DFT results

free-standing Hf$_{0.5}$Zr$_{0.5}$O$_2$ slab (parent phase: non-polar orthorhombic Pbcn, orientation: (111), cation layers: 5), indexed on a 4.9 × 5.7 × 5.2 Å cell, Hf and Zr in alternate planes, at -1.5% biaxial strain, bare / r2SCAN+rVV10 (remark: not checked against measurements; it may have no barrier to the lower form; only metastable) / effective coordination number in cation layer 1 (counted from the polarization's positive face) 5.4 / effective coordination number in cation layer 2 (counted from the polarization's positive face) 6.3 / effective coordination number in cation layer 3 (counted from the polarization's positive face) 6.2 / effective coordination number in cation layer 4 (counted from the polarization's positive face) 5.7 / effective coordination number in cation layer 5 (counted from the polarization's positive face) 5.1
free-standing slab model of the anatase (I41/amd) TiO$_2$ (110) surface containing 12 cation layers, with 1 HF taken up on each face per 25 Å² cell / r2SCAN+rVV10 (remark: not checked against measurements) / effective coordination number in cation layer 1 (counted from the surface, mean of both faces) 4.6 / effective coordination number in cation layer 2 (counted from the surface, mean of both faces) 5.75 / effective coordination number in cation layer 3 (counted from the surface, mean of both faces) 5.9 / effective coordination number in cation layer 4 (counted from the surface, mean of both faces) 5.9 / effective coordination number in cation layer 5 (counted from the surface, mean of both faces) 6.0 / effective coordination number in cation layer 6 (counted from the surface, mean of both faces) 6.0